HSE06 hybrid DFT run on Ba2Mg2AsPH2 (P31m) finished: energy of mixing from BaMgAsH and BaMgPH in the P3m1 structure = 0.469 meV/atom